DFT results

1. HfZrO4 (space group Pc), interstitial H next to interstitial O, polar orthorhombic phase, Hf and Zr in alternate (001) planes, charge 0, spin 1/2, about C1 symmetry, nucleus: O with 1 O at 2.05 Å, 2 Zr at 2.10 to 2.16 Å and 1 Hf at 2.20 Å, 2.05 Å from the atom with the most spin: hybrid DFT (HSE06) (remark: this charge is never the stable one) principal ¹⁷O hyperfine value (smallest in size) 2.84 MHz, principal ¹⁷O hyperfine value (middle in size) 3.35 MHz, principal ¹⁷O hyperfine value (largest in size) -199 MHz, core-polarization part of the isotropic ¹⁷O hyperfine coupling 58.2 MHz
2. rutile GeO<sub>2</sub>, N–H defect pair (N<sub>O</sub>–H<sub>i</sub>), charge +1, spin 1/2, about Cs symmetry, nucleus: O with 3 Ge at 1.88 to 1.91 Å, 2.68 Å from the atom with the most spin, mean of 2 alike: hybrid DFT (HSE06) principal ¹⁷O hyperfine value (smallest in size) 0.67 MHz, principal ¹⁷O hyperfine value (middle in size) 1.01 MHz, principal ¹⁷O hyperfine value (largest in size) -6.64 MHz, core-polarization part of the isotropic ¹⁷O hyperfine coupling 1.62 MHz